Computed values

r²SCAN gives Li3TbSc2Se6 (C2/m) a mean Bader basin volume V<sub>Bader</sub> of Li of 4.0 Å3, a mean Bader basin volume V<sub>Bader</sub> of Tb of 16.3 Å3, a mean Bader basin volume V<sub>Bader</sub> of Sc of 10.8 Å3 and a mean Bader basin volume V<sub>Bader</sub> of Se of 34.8 Å3.

r²SCAN gives Eu<sub>3</sub>Cu<sub>8</sub>Sn<sub>4</sub> (#186) a mean Bader basin volume V<sub>Bader</sub> of Eu of 20.4 Å3, a mean Bader basin volume V<sub>Bader</sub> of Cu of 15.0 Å3 and a mean Bader basin volume V<sub>Bader</sub> of Sn of 25.5 Å3.

r2SCAN+rVV10 gives TiTe<sub>3</sub> (#11) a mean Bader basin volume V<sub>Bader</sub> of Ti of 11.2 Å3 and a mean Bader basin volume V<sub>Bader</sub> of Te of 32.6 Å3.

r²SCAN predicts that Na5AgGe2S7 (C2/c) has a mean Bader basin volume V<sub>Bader</sub> of Na of 10.0 Å3, a mean Bader basin volume V<sub>Bader</sub> of Ag of 25.1 Å3, a mean Bader basin volume V<sub>Bader</sub> of Ge of 12.8 Å3 and a mean Bader basin volume V<sub>Bader</sub> of S of 33.7 Å3.

r²SCAN predicts that ZrCo<sub>3</sub>P<sub>2</sub> (#12) has a mean Bader basin volume V<sub>Bader</sub> of Zr of 12.6 Å3, a mean Bader basin volume V<sub>Bader</sub> of Co of 10.7 Å3 and a mean Bader basin volume V<sub>Bader</sub> of P of 14.2 Å3.

r²SCAN gives BaMg<sub>3</sub>GeN<sub>4</sub> (#8) a mean Bader basin volume V<sub>Bader</sub> of Ba of 22.3 Å3, a mean Bader basin volume V<sub>Bader</sub> of Mg of 5.4 Å3, a mean Bader basin volume V<sub>Bader</sub> of Ge of 10.0 Å3 and a mean Bader basin volume V<sub>Bader</sub> of N of 18.6 Å3.

r2SCAN+rVV10 gives Ca<sub>4</sub>SiI<sub>4</sub> (#12) a mean Bader basin volume V<sub>Bader</sub> of Ca of 15.3 Å3, a mean Bader basin volume V<sub>Bader</sub> of Si of 47.0 Å3 and a mean Bader basin volume V<sub>Bader</sub> of I of 50.7 Å3.

r2SCAN+U predicts that Mg<sub>14</sub>ZnMnO<sub>16</sub> (#47) has a mean Bader basin volume V<sub>Bader</sub> of Mg of 4.5 Å3, a mean Bader basin volume V<sub>Bader</sub> of Zn of 8.4 Å3, a mean Bader basin volume V<sub>Bader</sub> of Mn of 8.9 Å3 and a mean Bader basin volume V<sub>Bader</sub> of O of 13.9 Å3.

r²SCAN gives Ti<sub>3</sub>Rh (#63) a mean Bader basin volume V<sub>Bader</sub> of Ti of 12.6 Å3 and a mean Bader basin volume V<sub>Bader</sub> of Rh of 24.9 Å3.

r2SCAN+U predicts that Bi<sub>2</sub>CoO<sub>5</sub> (#15) has a mean Bader basin volume V<sub>Bader</sub> of Bi of 18.1 Å3, a mean Bader basin volume V<sub>Bader</sub> of Co of 10.1 Å3 and a mean Bader basin volume V<sub>Bader</sub> of O of 15.4 Å3.

r²SCAN gives Cs2B12Cl12 (R-3) a mean Bader basin volume V<sub>Bader</sub> of Cs of 39.5 Å3, a mean Bader basin volume V<sub>Bader</sub> of B of 5.7 Å3 and a mean Bader basin volume V<sub>Bader</sub> of Cl of 32.8 Å3.

r2SCAN+rVV10 predicts that Na<sub>2</sub>LiBi (#194) has a mean Bader basin volume V<sub>Bader</sub> of Na of 11.6 Å3, a mean Bader basin volume V<sub>Bader</sub> of Li of 4.8 Å3 and a mean Bader basin volume V<sub>Bader</sub> of Bi of 79.5 Å3.

r²SCAN gives NiInGa<sub>4</sub> (#11) a mean Bader basin volume V<sub>Bader</sub> of Ni of 14.2 Å3, a mean Bader basin volume V<sub>Bader</sub> of In of 20.3 Å3 and a mean Bader basin volume V<sub>Bader</sub> of Ga of 16.9 Å3.

r²SCAN predicts that PtScTaO6 (P42nm) has a mean Bader basin volume V<sub>Bader</sub> of Pt of 12.5 Å3, a mean Bader basin volume V<sub>Bader</sub> of Sc of 8.4 Å3, a mean Bader basin volume V<sub>Bader</sub> of Ta of 9.1 Å3 and a mean Bader basin volume V<sub>Bader</sub> of O of 12.4 Å3.

r²SCAN predicts that Cr1 La1 P2 Ru1 (I-4m2) has a mean Bader basin volume V<sub>Bader</sub> of La of 21.6 Å3, a mean Bader basin volume V<sub>Bader</sub> of Cr of 10.8 Å3, a mean Bader basin volume V<sub>Bader</sub> of Ru of 17.3 Å3 and a mean Bader basin volume V<sub>Bader</sub> of P of 19.5 Å3.

r²SCAN predicts that Ba<sub>3</sub>Ca (#123) has a mean Bader basin volume V<sub>Bader</sub> of Ba of 56.4 Å3 and a mean Bader basin volume V<sub>Bader</sub> of Ca of 70.9 Å3.